{"formula": "amorphous In-Ga-Zn-O (In:Ga:Zn = 1:1:4)", "case": "O atom (neighbours Ga at 1.84 Å (which has 4 O), Ga at 1.85 Å (3 O), Zn at 1.95 Å (4 O); 2.91 Å from the defect) at an O vacancy with one H 2.5 Å away (charge 0; as H on metal; the missing O was bonded to 1 In, 1 Ga and 2 Zn; the metals nearest to the vacant site are Ga at 1.8 Å, Zn at 2.1 Å, In at 2.4 Å, Zn at 2.5 Å and Ga at 3.3 Å)", "xc": "LAK on r2SCAN geometries", "remark": "a learned potential made the glass; this form is never the stable one in HSE06", "spin-up minus spin-down s-electron count in the atomic PAW sphere [electrons]": 0.003, "spin-up minus spin-down p occupancy of the atom's PAW sphere [electrons]": 0.061}
{"formula": "phosphorus-doped R3m InGaZnO₄ with a dopant concentration of 1.4×10²¹ cm⁻³ (11.1% of the gallium sites)", "case": "non-SOC calculation, crystal with distinct Ga and Zn layers, ordered array of charge-neutral dopants, local symmetry C_s, undoped lattice constants from r2SCAN", "xc": "LAK on r2SCAN geometries", "remark": "not checked against measurements; another form is close in energy, and other methods may prefer it", "shift of the valence band maximum on doping, referenced to the host atomic cores [eV]": -0.107, "band-unfolding weight of the VBM state [%]": 94, "P share of the VB edge [%]": 0.1, "energy shift of the bottom of the conduction band on doping, with the cores of the host atoms lined up [eV]": -0.176, "CBM spectral weight [%]": 96, "P contribution to the conduction band minimum [%]": 2.0}
{"formula": "diamond-cubic Ge", "sg": "Fd-3m", "case": "N on Ge's site next to Sn on Ge's site, net spin 0 μB at charge +1 and 1 μB at charge 0", "xc": "DD-r2SCAN", "remark": "depends on the cell's size; such values missed their lab check", "vertical PL energy, conduction band electron captured by the defect at q = +1 [eV]": 0.41, "vertical optical transition energy for electron ionization at q = 0 [eV]": 0.48, "classical (Franck-Condon) emission energy for radiative hole capture at charge 0 [eV]": 0.23, "vertical excitation energy from the VBM to the defect level, initial charge state +1 [eV]": 0.29}
{"formula": "O vacancy near the interface of SiO₂ on Si₀.₇₅Ge₀.₂₅(001) strained to Si", "case": "2.0 Å into the amorphous SiO2 from interface 1, total charge +1, reaction: among the atoms of Si-H-Si, a step that breaks Si-H and forms Si-Si and O-H", "xc": "r2SCAN + transition-state theory with a kT/h prefactor", "remark": "one path at one site in one model; a more direct path may be much lower; not checked against measurements", "log10 of the zero-point-energy-corrected forward reaction frequency in Hz (s⁻¹) at 125 °C": -20.4, "log10 of the zero-point-energy-corrected forward reaction frequency in Hz (s⁻¹) at 400 °C": -6.6}